Computed values

Within hybrid DFT (HSE06), GaZn2NaTe4 (#121) is found to have a calculated band gap of 1.9 eV.